DFT results

zinc blende AlN with Gd on 33.3% of the cation sites, stress-free, one quasi-random Al32Gd16N48 cell | r2SCAN+rVV10 | average QTAIM atomic charge of Al 2.47 e | average QTAIM atomic charge of Gd 1.83 e | average QTAIM atomic charge of N -2.26 e
wurtzite AlN co-doped with Ga (16.7% of cation sites) and Lu (16.7% of cation sites), fully relaxed, single Al32Ga8Lu8N48 SQS | r2SCAN+rVV10 | average QTAIM atomic charge of Al 2.49 e | average QTAIM atomic charge of Ga 1.63 e | average QTAIM atomic charge of Lu 1.93 e | average QTAIM atomic charge of N -2.26 e
wurtzite AlN with Y on 8.33% of the cation sites, (0001) film at 0% biaxial strain, one quasi-random Al44Y4N48 cell | r2SCAN+rVV10 | average QTAIM atomic charge of Al 2.50 e | average QTAIM atomic charge of Y 1.97 e | average QTAIM atomic charge of N -2.45 e
vacancy-compensated Zn-doped zinc-blende Al0.75Sc0.25N (12.5% of cation sites substituted, 4.17% of N sites vacant), fully relaxed, single Al30Sc12Zn6N46 SQS | r2SCAN+rVV10 | average QTAIM atomic charge of Al 2.48 e | average QTAIM atomic charge of Sc 1.86 e | average QTAIM atomic charge of Zn 0.96 e | average QTAIM atomic charge of N -2.23 e
wurtzite AlN with Ca on 8.33% of the cation sites and Ti on 8.33% of the cation sites, stress-free, one quasi-random Al40Ca4Ti4N48 cell | r2SCAN+rVV10 | average QTAIM atomic charge of Al 2.49 e | average QTAIM atomic charge of Ca 1.43 e | average QTAIM atomic charge of Ti 2.05 e | average QTAIM atomic charge of N -2.37 e
wurtzite AlN co-doped with Li (12.5% of cation sites) and Si (25% of cation sites), fully relaxed, single Al30Si12Li6N48 SQS | r2SCAN+rVV10 | average QTAIM atomic charge of Al 2.50 e | average QTAIM atomic charge of Li 0.87 e | average QTAIM atomic charge of Si 3.14 e | average QTAIM atomic charge of N -2.46 e
wz-AlN with a cation-site Dy concentration of 16.7%, fully relaxed, single Al40Dy8N48 SQS | r2SCAN+rVV10 | average QTAIM atomic charge of Al 2.49 e | average QTAIM atomic charge of Dy 1.88 e | average QTAIM atomic charge of N -2.39 e
zinc blende AlN with Cr on 33.3% of the cation sites, stress-free, one quasi-random Al32Cr16N48 cell | r2SCAN+rVV10 (remark: an electronic state is unsure) | average QTAIM atomic charge of Al 2.49 e | average QTAIM atomic charge of Cr 1.52 e | average QTAIM atomic charge of N -2.17 e
t-phase (P42/nmc) Hf0.5Zr0.5O2 with Al and Ce dopants on 6.25% and 3.12% of the cation sites and compensating vacancies on 1.56% of the O sublattice, fully relaxed, single Zr15Hf14Al2CeO63 SQS | r2SCAN+rVV10 (remark: the tetragonal cell is distorted, and is tetragonal only on average) | average QTAIM atomic charge of Al 2.58 e | average QTAIM atomic charge of Hf 2.73 e | average QTAIM atomic charge of Zr 2.69 e | average QTAIM atomic charge of Ce 2.42 e | average QTAIM atomic charge of O -1.37 e
layered hexagonal (held flat) Al0.75Sc0.25N with Mg on 4.17% of the cation sites and O on 4.17% of the anion sites, stress-free, one quasi-random Al34Sc12Mg2N46O2 cell | r2SCAN+rVV10 | average QTAIM atomic charge of Al 2.51 e | average QTAIM atomic charge of Sc 1.88 e | average QTAIM atomic charge of Mg 1.71 e | average QTAIM atomic charge of N -2.35 e | average QTAIM atomic charge of O -1.66 e
Lu-doped rocksalt Al0.67Sc0.33N with 4.17% of the cation sites substituted, fully relaxed, single Al30Sc16Lu2N48 SQS | r2SCAN+rVV10 | average QTAIM atomic charge of Al 2.52 e | average QTAIM atomic charge of Sc 1.89 e | average QTAIM atomic charge of Lu 1.94 e | average QTAIM atomic charge of N -2.29 e
zincblende Al0.67Sc0.33N with 8.33% Gd cation substitution, fully relaxed, single Al28Sc16Gd4N48 SQS | r2SCAN+rVV10 | average QTAIM atomic charge of Al 2.48 e | average QTAIM atomic charge of Sc 1.86 e | average QTAIM atomic charge of Gd 1.83 e | average QTAIM atomic charge of N -2.22 e
wurtzite AlN with Mg on 16.7% of the cation sites and Hf on 16.7% of the cation sites, (0001) film at +3% biaxial strain, one quasi-random Al32Mg8Hf8N48 cell | r2SCAN+rVV10 | average QTAIM atomic charge of Al 2.49 e | average QTAIM atomic charge of Mg 1.70 e | average QTAIM atomic charge of Hf 2.35 e | average QTAIM atomic charge of N -2.34 e
cubic rocksalt (B1) Al0.75Sc0.25N doped with zirconium on 6.25% of the cation sites, charge-balanced by vacancies on 2.08% of the cation sites, fully relaxed, single Al32Sc12Zr3N48 SQS | r2SCAN+rVV10 | average QTAIM atomic charge of Al 2.52 e | average QTAIM atomic charge of Sc 1.89 e | average QTAIM atomic charge of Zr 2.34 e | average QTAIM atomic charge of N -2.30 e
cubic (zinc blende) AlN with 4.17% cation substitution by Be and 4.17% anion substitution by O, fully relaxed, single Al46Be2N46O2 SQS | r2SCAN+rVV10 | average QTAIM atomic charge of Al 2.50 e | average QTAIM atomic charge of Be 1.73 e | average QTAIM atomic charge of N -2.49 e | average QTAIM atomic charge of O -1.76 e
zinc and titanium co-doped Al0.67Sc0.33N, hexagonal BN-like polymorph with planarity enforced, 4.17% and 4.17% of cation sites respectively, fully relaxed, single Al28Sc16Ti2Zn2N48 SQS | r2SCAN+rVV10 | average QTAIM atomic charge of Al 2.51 e | average QTAIM atomic charge of Sc 1.88 e | average QTAIM atomic charge of Ti 2.07 e | average QTAIM atomic charge of Zn 1.09 e | average QTAIM atomic charge of N -2.22 e
layered hexagonal (held flat) AlN with Sc on 27.1% of the cation sites, clamped to the wurtzite phase's (0001) plane at +1% biaxial strain, one quasi-random Al35Sc13N48 cell | r2SCAN+rVV10 | average QTAIM atomic charge of Al 2.52 e | average QTAIM atomic charge of Sc 1.85 e | average QTAIM atomic charge of N -2.34 e
zinc blende AlN with Er on 16.7% of the cation sites, stress-free, one quasi-random Al40Er8N48 cell | r2SCAN+rVV10 | average QTAIM atomic charge of Al 2.48 e | average QTAIM atomic charge of Er 1.87 e | average QTAIM atomic charge of N -2.38 e
wurtzite AlN co-doped with Mg (16.7% of cation sites) and Si (16.7% of cation sites), (0001) film, +1% biaxial strain, one Al32Mg8Si8N48 SQS | r2SCAN+rVV10 | average QTAIM atomic charge of Al 2.50 e | average QTAIM atomic charge of Mg 1.70 e | average QTAIM atomic charge of Si 3.14 e | average QTAIM atomic charge of N -2.47 e
B/Y co-doped zinc-blende AlN (16.7% B and 16.7% Y, as fractions of cation sites), fully relaxed, single Al32B8Y8N48 SQS | r2SCAN+rVV10 | average QTAIM atomic charge of Al 2.48 e | average QTAIM atomic charge of Y 1.98 e | average QTAIM atomic charge of B 2.21 e | average QTAIM atomic charge of N -2.35 e
O-substituted wurtzite AlN (anion-site fraction 6.25%) with compensating cation vacancies (cation-site fraction 2.08%), 0% biaxially strained (0001) film, modeled with a cell of Al47N45O3 | r2SCAN+rVV10 | average QTAIM atomic charge of Al 2.50 e | average QTAIM atomic charge of N -2.50 e | average QTAIM atomic charge of O -1.75 e
planar-constrained layered hexagonal phase of Al0.67Sc0.33N with 8.33% of the cations replaced by Be and 8.33% of the anions by O, fully relaxed, single Al28Sc16Be4N44O4 SQS | r2SCAN+rVV10 | average QTAIM atomic charge of Al 2.51 e | average QTAIM atomic charge of Sc 1.89 e | average QTAIM atomic charge of Be 1.75 e | average QTAIM atomic charge of N -2.30 e | average QTAIM atomic charge of O -1.56 e
wurtzite Al0.75Sc0.25N:Ti with 18.8% cation-site substitution and 6.25% of cation sites vacant for charge compensation, fully relaxed, single Al24Sc12Ti9N48 SQS | r2SCAN+rVV10 | average QTAIM atomic charge of Al 2.50 e | average QTAIM atomic charge of Ti 2.04 e | average QTAIM atomic charge of Sc 1.90 e | average QTAIM atomic charge of N -2.11 e
wz-Al0.75Sc0.25N with a cation-site Gd concentration of 16.7%, fully relaxed, single Al28Sc12Gd8N48 SQS | r2SCAN+rVV10 | average QTAIM atomic charge of Al 2.48 e | average QTAIM atomic charge of Gd 1.86 e | average QTAIM atomic charge of Sc 1.88 e | average QTAIM atomic charge of N -2.23 e